compound	symmetry	system	functional	remark	result	experimental value
dissociation of adsorbed Al(CH3)Cl into adsorbed Al(CH3) and Cl on the Al/Rh-terminated RhAl(110) surface	-	-	harmonic transition-state theory on r²SCAN+rVV10//rev-vdW-DF2	the same calculation in rev-vdW-DF2 missed its lab check on barriers	log10 of the forward rate coefficient in s⁻¹ at 200 °C 12.3; log10 of the forward rate coefficient in s⁻¹ at 300 °C 12.4; log10 of the forward rate coefficient in s⁻¹ at 400 °C 12.4; log10 of the reverse rate constant in s⁻¹ at 300 °C, per site at unit coverages 10.6	-
H abstraction from Ru(acac)3* by the Ru(10-11) surface to form Ru(CH3C(O)CHC(CH2)O)(acac)2* and H*	-	acac: acetylacetonate	optB88-vdW//rev-vdW-DF2	this method puts whole depositions too far uphill; close to its periodic image, so may depend on the cell's size	ΔEr (each adsorbed species calculated separately) -0.67 eV	-
N occupying the oxygen site in underdense a-InGaZnO4 (ρ = 5.53 g cm⁻³)	-	averaged over sites, EF = CBM, ½N2 and ½O2 references	HSE06	a learned potential made the glass; not checked against measurements, and a related check on crystals missed	E_f (q = +1) 5.49 eV; E_f (q = -1) 3.77 eV	-
amorphous SiO2 with 4.1 OH/nm²	-	reaction [C2H3O2]* + Ru(EtCp)(NC4H4) → EtCp* + [C2H3O2]Ru(NC4H4) (Ru(EtCp)(NC4H4) = (ethylcyclopentadienyl)(pyrrolyl)ruthenium) at a full inhibitor layer of acetic acid (bound by AcOH + OH* → C2H3O2* + H2O; 3.4 per nm²), cell footprint 1.45 nm²	ωB97M-V//r²SCAN+rVV10	not checked against measurements; a higher saddle may lie on the way; from a constrained structure, not a true saddle; one patch of a glass that a learned potential made; the slab has a lower form	ΔE‡ relative to the separated reactants 2.04 eV; activation energy from the adsorbed state 2.89 eV	-
an adlayer of CH3 on Sc/Si-terminated ScSi(010) (axes c < a < b)	-	1.16 nm² cell	r²SCAN+rVV10//rev-vdW-DF2	not checked against measurements; the surface itself rearranges; at best metastable in rev-vdW-DF2; the program warned about an electronic state	mean energy of adsorption per adsorbed species at 12.0 nm⁻² (more negative = stronger binding, zero = unbound) -1.30 eV	-
the reaction Ir(cyclo[CCH2CH2CHCHCH2CH2CH])(EtCp)* → Ir(EtCp)* + cyclo[CCH2CH2CHCHCH2CH2CH]* on Ir(111)	-	-	rev-vdW-DF2	this method puts whole depositions too far uphill	ΔEr (each adsorbed species calculated separately) 0.03 eV	-
α-Al2O3	-	C-O pair (C_Al–O_i), charge +2, C1 symmetry, local vibrational mode: the highest of 5	r2SCAN	-	KE(defect C)/KE(mode) 0.72; fraction of the mode's kinetic energy on one O atom 1.37 Å from the defect C atom 0.13; fraction of the mode's kinetic energy on one O atom 1.40 Å from the defect C atom 0.04; KE(defect O)/KE(mode) 0.02; inclination to the c axis of the motion of the carbon atom in the defect 53 degrees	-
CNH on Si-terminated tetragonal WSi2(112)	-	-	RPBE//rev-vdW-DF2	the same calculation in rev-vdW-DF2 missed its lab check; the surface itself rearranges	formation energy w.r.t. CH4(g) + NH3(g) + H2(g) 2.66 eV	-
amorphous In-Ga-Zn oxide (In:Ga:Zn = 4:2:3)	-	O atom (bonded to 2 In and 1 Ga; to 3 In and 1 Ga without the defect; 2.34 Å from the defect) at an O vacancy (charge +2; the missing O was bonded to 2 In, 1 Ga and 1 Zn; nearest metals Ga at 2.1 Å, In at 2.4 Å, In at 2.5 Å, Zn at 2.7 Å and In at 3.0 Å)	HSE06 on r²SCAN geometries	such values missed their lab check; a learned potential made the glass	¹⁷O C_Q 3.73 MHz	-
gaseous [BH2(NMe2)]2	-	-	PBE0-D3(BJ)	-	molecular dipole 0.51 D; HOMO energy, E_HOMO -7.52 eV; computed H-L gap 7.36 eV; ZPVE 566.6 kJ mol⁻¹; S°(298 K) 380 J/(mol K); harmonic frequency of the strongest IR band 2546 cm-1	-
gas-phase dissociation SiF2(NHtBu) → SiF(NHtBu) + F	-	-	r²SCAN-D4//ωB97X-D3(BJ)	not checked against measurements	bond strength (BDE, 0 K) 4.79 eV	-
monoclinic Ga2O3	-	Ti at an interstitial site (Ti_i)	DD-RSH-CAM	-	closest titanium–oxygen distance, charge state +4 1.82 angstrom; closest titanium–oxygen distance, charge state +3 1.88 angstrom; closest titanium–oxygen distance, charge state +2 1.86 angstrom	-
aqueous cleavage of the In-O bond of In(OH)2(H2O)-OGa(OH)2(H2O) (a cluster model of an oxide of In, Ga, Zn or Sn, such as IGZO or ITO) by HF2⁻	-	explicit solvation by 3 further H2O, 1 mol dm⁻³ etchant, mechanism in which the metal first coordinates the new ligand	LC-ωPBE-D3(BJ)/SMD//B3LYP-D4	this method missed its lab check; the change with temperature is unreliable; the metal has fewer neighbors than in many solids, so may react far more easily than its film; the metal may hold too few waters; ωB97M-V's barriers on metals are below measured ones; forms with a further bridge, which can be much lower, were left out	log10(k_Eyring/s⁻¹) per bond at 80 °C with 1 mol/L etchant 6.5	-
c-Si	-	Hf at an interstitial site (Hf_i), charge 0, spin 1, about C3v symmetry, nucleus: Si with 4 Si at 2.35 to 2.36 Å, 5.95 Å from the atom with the most spin, mean of 6 alike	r²SCAN on HSE06 geometries	the ground state is unsure; sensitive to the k-mesh	site spin magnetisation (Voronoi-cell integration) 0.008 electrons	-
isolated neutral Pd–W atom pair	-	energies in the center-of-mass system, collision at zero impact parameter, lowest state found	scalar-relativistic MP2	not checked against measurements	minimum internuclear distance at a collision energy of 300 eV 0.951 angstrom; minimum internuclear distance at a collision energy of 1000 eV 0.724 angstrom; minimum internuclear distance at a collision energy of 3000 eV 0.534 angstrom	-
gaseous BMe(NH2)⁻	-	anion of: amido(methyl)boron	ωB97M-V//ωB97X-D3(BJ)	more diffuse functions might bind the anion more	spin degeneracy of the electronic ground state 1	-
TiSi2	Fddd, #70	interstitial P (P_i) diffusion, resting state: P_Si + kicked-out Si, ∥ [100] (fastest direction), cell setting a ≤ b ≤ c, PH3/H2 atmosphere at 1 bar per gas, hypothetical dilute solution without compound formation	r²SCAN+rVV10 + harmonic transition-state theory on rescaled r²SCAN geometries and vibrations	not checked against measurements; a lower, broken-up form of the interstitial isn't counted; one saddle of the network is mostly a move of host atoms, with an assumed prefactor; an unconverged hop may be higher	log10 permeability in atoms/(m·s) at 100 °C -7.4; log10 permeability in atoms/(m·s) at 400 °C 5.8; log10 permeability in atoms/(m·s) at 800 °C 12.0	-
isolated slab with 6 metal-atom layers built from bulk ferroelectric Pca21 ZrO2 in the (100) orientation	-	polar c axis, 2 NH substituting for O per face in a 26 Å² surface cell	one-shot HSE06 on r²SCAN+rVV10 orbitals and geometries	not checked against measurements	specific surface energy (mean of both faces, relative to the crystal and free NH3 and H2O at 0 K) 2.67 J/m²; relative energy ΔE with the bulk m-phase (P21/c) and isolated NH3 and H2O at 0 K as reference states 776.8 meV per cation; E(parent bulk) − E(monoclinic P21/c bulk) 62.4 meV per cation; formation energy per NH replacing one O of the pristine slab, using NH3 and producing H2O (negative if favorable) 1.041 eV	-
the gas-phase dissociative ionization e⁻ + Hthd → (CH3)3CC(OH)CHCO + tBu⁺ + 2 e⁻	-	parent molecule: 2,2,6,6-tetramethyl-3,5-heptanedione (enol)	PBE0-D3(BJ)//ωB97X-D3(BJ)	-	thermochemical reaction threshold ΔE(0 K) 10.15 eV	-
4H-SiC	-	Co replacing Si (Co_Si), 4H polytype, charge -1, spin 2, on the hexagonal site of Si, about Cs symmetry, nucleus: C with 4 Si at 1.87 to 1.89 Å, 4.75 Å from the atom with the most spin, mean of 4 alike	HSE06	the ground state is unsure	A(¹³C) principal value (smallest in magnitude) 1.15 MHz; intermediate-magnitude principal value of the ¹³C hyperfine tensor 1.19 MHz; ¹³C hyperfine tensor eigenvalue with the largest absolute value 3.07 MHz; core-polarization contribution to the ¹³C isotropic hyperfine coupling constant -0.50 MHz	-
the gas-phase dissociation CBr2I → CBrI + Br	-	-	B2GP-PLYP-D3(BJ)//ωB97X-D3(BJ)	not checked against measurements	bond strength (BDE, 0 K) 2.45 eV	-
Mo	Im-3m, #229	(750) face, unreconstructed (110) vicinal	PBEsol	not checked against measurements	specific surface energy 3.35 J/m²	Mo (Im-3m): mean surface energy 1.96 J/m² (solid-vapor, at the melting point)
gas-phase reaction MoF6 + cyclo[NHSiH2NHSiH2] → Mo(NHSiH2NHSiH2F)F5	-	second reactant: a molecular model of a silazane ring of two Si; surface modeled: silicon nitride	transition-state theory with Eckart tunneling on PBE0-D3(BJ)//ωB97X-D3(BJ)	not checked against measurements; a structure keeps a stray imaginary mode; overstated, as the saddle lies below the reactants	log10 k at 100 °C (high-pressure limit, k in cm³ molecule⁻¹ s⁻¹) -14.0; log10 k at 200 °C (high-pressure limit, k in cm³ molecule⁻¹ s⁻¹) -14.3; log10 k at 300 °C (high-pressure limit, k in cm³ molecule⁻¹ s⁻¹) -14.4; log10 k at 400 °C (high-pressure limit, k in cm³ molecule⁻¹ s⁻¹) -14.5	-
elementary step SiI3CH2CHCH2* → CH2CHCH2* + SiI3* on Si-terminated PtSi(011) (b < a < c setting)	-	-	harmonic transition-state theory on RPBE//rev-vdW-DF2	a pose with a barely broken bond is lower; a much lower path may exist; only an estimate, as no saddle converged	log10 of the reverse rate constant in s⁻¹ at 300 °C, per site at unit coverages -3.3	-